Relaxed structures from a DFT study of AlH3I adsorbed on Al/Cu-terminated θ-CuAl2(101)

They can include metastable forms and reference structures, such as a clean host or a free molecule. Learned potentials proposed many of the starting structures, and made any amorphous part.

A slab (Al49Cu24H3I), relaxed in rev-vdW-DF2 with the first 30 atoms held:
77
Lattice="12.0884 0 0 -3.0221 11.6434 0 0 0 25" pbc="T T F"
Al 3.979 2.763 6
Al 10.023 2.763 6
Al 0.957 6.644 6
Al 7.001 6.644 6
Al -2.065 10.525 6
Al 3.979 10.525 6
Cu 0 1.254 6.348
Cu 6.044 1.254 6.348
Cu 3.022 5.135 6.348
Cu 9.066 5.135 6.348
Cu 0 9.016 6.348
Cu 6.044 9.016 6.348
Al 0.957 3.626 6.696
Al 7.001 3.626 6.696
Al 3.979 7.507 6.696
Al 10.023 7.507 6.696
Al 0.957 11.388 6.696
Al 7.001 11.388 6.696
Al 2.065 1.235 7.896
Al 8.11 1.235 7.896
Al -0.957 5.116 7.896
Al 5.088 5.116 7.896
Al 2.065 8.997 7.896
Al 8.11 8.997 7.896
Cu 3.022 3.607 8.244
Cu 9.066 3.607 8.244
Cu 0 7.488 8.244
Cu 6.044 7.488 8.244
Cu 3.022 11.369 8.244
Cu 9.066 11.369 8.244
Al 5.052 2.074 8.588
Al 11.113 2.082 8.592
Al 2.051 5.978 8.581
Al 8.086 5.966 8.587
Al -0.99 9.834 8.585
Al 5.077 9.835 8.61
Al 0.953 3.613 9.694
Al 7.003 3.572 9.748
Al 0.947 11.333 9.739
Al 10.031 7.445 9.75
Al 3.982 7.453 9.755
Al 7.021 11.338 9.759
Cu 9.038 2.05 10.133
Cu 6.013 5.917 10.14
Cu 3.003 9.802 10.13
Cu 2.984 2.034 10.162
Cu -0.016 5.941 10.15
Cu 9.071 9.811 10.214
Al 0.971 0.468 10.505
Al 7.006 0.489 10.491
Al 3.954 4.381 10.517
Al 10.026 4.381 10.489
Al 6.957 8.267 10.511
Al 0.925 8.295 10.554
Al 5.072 2.011 11.59
Al 11.075 1.995 11.649
Al 2.012 5.892 11.649
Al 8.031 5.835 11.653
Al 5.048 9.78 11.691
Al -1.004 9.686 11.767
Cu 9.059 0.437 11.998
Cu -0.011 4.327 12.024
Cu 6.041 4.298 12.029
Cu 8.991 8.133 11.996
Cu 3.048 8.197 12.037
Cu 3.046 0.457 12.099
Al 1.646 2.61 12.23
Al 7.726 2.544 12.342
Al -1.413 6.379 12.342
Al 4.685 6.404 12.342
Al 1.808 10.383 12.288
Al 7.755 10.366 12.374
H 2.368 1.241 13.404
H -1.171 9.506 13.542
Al -0.726 11.032 14.183
I 8.805 11.463 14.849
H 0.146 10.974 15.502

A slab (Al49Cu24H3I), relaxed in rev-vdW-DF2 with the first 30 atoms held:
77
Lattice="12.0884 0 0 -3.0221 11.6434 0 0 0 25" pbc="T T F"
Al 3.979 2.763 6
Al 10.023 2.763 6
Al 0.957 6.644 6
Al 7.001 6.644 6
Al -2.065 10.525 6
Al 3.979 10.525 6
Cu 0 1.254 6.348
Cu 6.044 1.254 6.348
Cu 3.022 5.135 6.348
Cu 9.066 5.135 6.348
Cu 0 9.016 6.348
Cu 6.044 9.016 6.348
Al 0.957 3.626 6.696
Al 7.001 3.626 6.696
Al 3.979 7.507 6.696
Al 10.023 7.507 6.696
Al 0.957 11.388 6.696
Al 7.001 11.388 6.696
Al 2.065 1.235 7.896
Al 8.11 1.235 7.896
Al -0.957 5.116 7.896
Al 5.088 5.116 7.896
Al 2.065 8.997 7.896
Al 8.11 8.997 7.896
Cu 3.022 3.607 8.244
Cu 9.066 3.607 8.244
Cu 0 7.488 8.244
Cu 6.044 7.488 8.244
Cu 3.022 11.369 8.244
Cu 9.066 11.369 8.244
Al 5.069 2.081 8.589
Al 11.123 2.091 8.586
Al 8.082 5.943 8.609
Al 2.024 5.959 8.602
Al 5.068 9.841 8.586
Al -0.968 9.862 8.588
Al 3.985 7.451 9.731
Al 9.994 7.478 9.688
Al 7.001 11.335 9.742
Al 0.957 3.58 9.793
Al 7.001 3.561 9.758
Al 0.971 11.333 9.754
Cu 3.01 2.048 10.144
Cu 9.035 2.039 10.13
Cu 6.017 5.921 10.141
Cu 3.009 9.814 10.135
Cu 9.044 9.82 10.125
Cu -0.006 5.943 10.253
Al 0.997 0.483 10.474
Al 6.984 0.511 10.511
Al 10.001 4.402 10.508
Al 0.993 8.251 10.526
Al 6.989 8.279 10.492
Al 3.933 4.403 10.571
Al 11.083 1.92 11.577
Al 5.042 2.02 11.654
Al 8.114 5.931 11.678
Al -1.03 9.778 11.667
Al 5.046 9.782 11.658
Al 2.051 5.892 11.806
Cu 3.06 0.407 12.029
Cu 9.062 0.44 12.025
Cu 6.082 4.333 12.03
Cu 3.085 8.223 12.014
Cu 9.013 8.247 12.009
Cu -0.07 4.218 12.061
Al 1.674 2.466 12.337
Al 7.717 2.541 12.345
Al 4.787 6.498 12.323
Al -1.092 6.951 12.268
Al 7.711 10.339 12.343
Al 1.694 10.292 12.354
H -0.832 4.514 13.475
H 1.907 5.963 13.63
H -0.351 6.951 13.866
Al 0.424 5.457 14.198
I 0.555 4.864 16.611

A slab (Al49Cu24H3I), relaxed in rev-vdW-DF2 with the first 30 atoms held:
77
Lattice="12.0884 0 0 -3.0221 11.6434 0 0 0 25" pbc="T T F"
Al 3.979 2.763 6
Al 10.023 2.763 6
Al 0.957 6.644 6
Al 7.001 6.644 6
Al -2.065 10.525 6
Al 3.979 10.525 6
Cu 0 1.254 6.348
Cu 6.044 1.254 6.348
Cu 3.022 5.135 6.348
Cu 9.066 5.135 6.348
Cu 0 9.016 6.348
Cu 6.044 9.016 6.348
Al 0.957 3.626 6.696
Al 7.001 3.626 6.696
Al 3.979 7.507 6.696
Al 10.023 7.507 6.696
Al 0.957 11.388 6.696
Al 7.001 11.388 6.696
Al 2.065 1.235 7.896
Al 8.11 1.235 7.896
Al -0.957 5.116 7.896
Al 5.088 5.116 7.896
Al 2.065 8.997 7.896
Al 8.11 8.997 7.896
Cu 3.022 3.607 8.244
Cu 9.066 3.607 8.244
Cu 0 7.488 8.244
Cu 6.044 7.488 8.244
Cu 3.022 11.369 8.244
Cu 9.066 11.369 8.244
Al 11.105 2.085 8.546
Al 5.066 2.066 8.582
Al 2.023 5.954 8.597
Al 8.082 5.958 8.594
Al -0.962 9.854 8.581
Al 5.083 9.855 8.6
Al 0.98 3.556 9.717
Al 6.987 3.568 9.729
Al 3.981 7.443 9.745
Al 10.016 7.481 9.689
Al 0.989 11.318 9.764
Al 7.031 11.343 9.791
Cu 3.042 2.025 10.132
Cu 6.015 5.926 10.14
Cu 3.028 9.809 10.149
Cu 9.054 9.809 10.132
Cu 9.048 2.059 10.163
Cu -0.045 5.902 10.214
Al 1.02 0.453 10.522
Al 4.003 4.355 10.501
Al 9.997 4.378 10.506
Al 0.965 8.242 10.513
Al 6.979 8.27 10.466
Al 7.029 0.531 10.554
Al 11.154 1.932 11.494
Al 2.043 5.85 11.61
Al 5.107 2.021 11.677
Al 8.029 5.908 11.667
Al -1.008 9.718 11.669
Al 5.026 9.76 11.676
Cu 3.09 0.406 12.034
Cu 0.013 4.193 12.026
Cu 6.06 4.317 12.025
Cu 3.043 8.167 12.026
Cu 9.046 8.192 11.976
Cu 9.123 0.456 12.094
Al 1.807 2.549 12.315
Al 7.978 2.849 12.349
Al -1.366 6.515 12.273
Al 1.671 10.241 12.349
Al 4.689 6.394 12.35
Al 7.628 10.148 12.363
H 10.311 1.393 13.031
H 9.132 3.437 13.623
Al 10.787 3.123 13.913
I -0.752 5.847 14.803
H 11.142 2.444 15.304

A slab (Al49Cu24H3I), relaxed in rev-vdW-DF2 with the first 30 atoms held:
77
Lattice="12.0884 0 0 -3.0221 11.6434 0 0 0 25" pbc="T T F"
Al 3.979 2.763 6
Al 10.023 2.763 6
Al 0.957 6.644 6
Al 7.001 6.644 6
Al -2.065 10.525 6
Al 3.979 10.525 6
Cu 0 1.254 6.348
Cu 6.044 1.254 6.348
Cu 3.022 5.135 6.348
Cu 9.066 5.135 6.348
Cu 0 9.016 6.348
Cu 6.044 9.016 6.348
Al 0.957 3.626 6.696
Al 7.001 3.626 6.696
Al 3.979 7.507 6.696
Al 10.023 7.507 6.696
Al 0.957 11.388 6.696
Al 7.001 11.388 6.696
Al 2.065 1.235 7.896
Al 8.11 1.235 7.896
Al -0.957 5.116 7.896
Al 5.088 5.116 7.896
Al 2.065 8.997 7.896
Al 8.11 8.997 7.896
Cu 3.022 3.607 8.244
Cu 9.066 3.607 8.244
Cu 0 7.488 8.244
Cu 6.044 7.488 8.244
Cu 3.022 11.369 8.244
Cu 9.066 11.369 8.244
Al 5.084 2.093 8.589
Al 11.12 2.082 8.59
Al 2.037 5.941 8.607
Al 8.079 5.96 8.606
Al -0.971 9.846 8.594
Al 5.081 9.859 8.592
Al 3.933 7.477 9.668
Al 0.966 3.562 9.764
Al 7.003 3.572 9.8
Al 10.04 7.45 9.759
Al 0.963 11.339 9.752
Al 7.021 11.331 9.757
Cu 9.063 2.038 10.141
Cu 3.009 2.052 10.14
Cu 3.003 9.829 10.12
Cu 9.061 9.809 10.148
Cu 0 5.928 10.162
Cu 6.02 5.932 10.191
Al 0.963 0.506 10.512
Al 7.039 0.495 10.477
Al 3.968 4.422 10.543
Al 10.057 4.361 10.507
Al 0.953 8.271 10.505
Al 7.025 8.286 10.488
Al 5.073 1.973 11.572
Al 8.114 5.888 11.617
Al 11.096 2 11.665
Al -0.999 9.772 11.669
Al 5.014 9.79 11.674
Al 2.087 5.917 11.762
Cu 3.047 0.446 12.032
Cu 9.107 0.406 12.034
Cu 0.036 4.32 12.038
Cu 2.993 8.241 11.982
Cu 9.1 8.196 12.038
Cu 6.067 4.314 12.101
Al 5.035 6.984 12.2
Al 7.749 2.483 12.34
Al 1.665 10.313 12.346
Al 1.684 2.539 12.354
Al -1.314 6.438 12.352
Al 7.755 10.303 12.364
H 5.432 4.223 13.607
H 5.581 6.916 13.849
Al 5.332 5.467 14.724
I 2.825 5.515 15.232
H 6.391 5.426 15.896
